Simulation summary

formula & space group & system & theory & remark & result \\
\hline
rhombohedral BAlSb$_2$ & R3m, no. 160 & neutral Cu interstitial, supercell size: 28 atoms & DFT-LDA & - & electronic density of states near the Fermi level (within about 0.4 eV) 0.156 states/eV per atom \\
Au2ZnSnTe4 & I-42m & - & optB88-vdW & - & electronic density of states near the Fermi level (within about 0.4 eV) 0.261 states/eV per atom \\
monoclinic Ta$_3$Nb$_4$VN$_8$ & Cm, no. 8 & neutral Nb vacancy defect (site 2 of 4), supercell size: 32 atoms & DFT (PBEsol) & - & electronic density of states near the Fermi level (within about 0.4 eV) 0.247 states/eV per atom \\
orthorhombic Ru$_2$Ni$_3$Si$_{10}$ & Immm, no. 71 & - & DFT-LDA & - & electronic density of states near the Fermi level (within about 0.4 eV) 0.297 states/eV per atom \\
trigonal WMoN$_2$ & P3m1, no. 156 & O substitutional on N (site 3 of 4), site fraction 1/16 & r²SCAN+D3(BJ)-ATM & - & electronic density of states near the Fermi level (within about 0.4 eV) 0.339 states/eV per atom \\
monoclinic TaWMo$_2$S$_5$Se$_3$ & Pm, no. 6 & - & PBE+D3(BJ) & doubtful & electronic density of states near the Fermi level (within about 0.4 eV) 0.252 states/eV per atom \\
orthorhombic La$_2$Mn$_3$AuSi$_4$ & C222, no. 21 & Zn substitutional on Mn (site 3 of 3), site fraction 1/9 & DFT-LDA & - & electronic density of states near the Fermi level (within about 0.4 eV) 0.821 states/eV per atom; spin polarisation in the vicinity of the Fermi level -13.40 %; M$_{tot}$ per cell 14.79 μB; largest on-site spin moment 2.431 μB \\
rhombohedral ScNbC$_2$ & R-3m, no. 166 & neutral O interstitial, supercell size: 28 atoms & WC & - & electronic density of states near the Fermi level (within about 0.4 eV) 0.205 states/eV per atom \\
TiTaC & Imma & - & DFT (PBEsol) & doubtful: the average over energy may be far from the value at the Fermi level itself, and can even change the other way & electronic density of states near the Fermi level (within about 0.4 eV) 0.634 states/eV per atom \\
cubic CoAg$_3$ & Pm-3m, no. 221 & - & DFT (PBE) & not the ground state; doubtful & electronic density of states near the Fermi level (within about 0.4 eV) 0.904 states/eV per atom \\
orthorhombic Ti$_2$WMoSi$_4$ & Pmm2, no. 25 & Ge substitutional on Si (next to 1 Mo, 6 Si, 4 Ti and 1 W), 12.5% Ge-doped, at a (001) biaxial strain of +1.5% (ordered structure's axes) & r2SCAN meta-GGA & - & electronic density of states near the Fermi level (within about 0.4 eV) 0.398 states/eV per atom \\
MoSi4C5 & R3m & - & DFT-LDA & - & electronic density of states near the Fermi level (within about 0.4 eV) 0.186 states/eV per atom \\
CuPt & P4/mmm & neutral Pt vacancy (next to 4 Cu and 8 Pt), 24-atom cell & DFT (PBE) & - & electronic density of states near the Fermi level (within about 0.4 eV) 0.734 states/eV per atom \\
monoclinic BaSr$_3$Cu$_2$O$_6$ & C2, no. 5 & Li substitutional on Cu (site 1 of 2), 25% Li-doped & WC & - & electronic density of states near the Fermi level (within about 0.4 eV) 0.129 states/eV per atom \\
tetragonal NbSiAs & P4/nmm, no. 129 & vanadium substitutional on Nb, site fraction 1/8 & DFT (PBEsol) & - & electronic density of states near the Fermi level (within about 0.4 eV) 0.251 states/eV per atom \\
cubic Ti & Fm-3m, no. 225 & - & revPBE & - & electronic density of states near the Fermi level (within about 0.4 eV) 1.704 states/eV per atom \\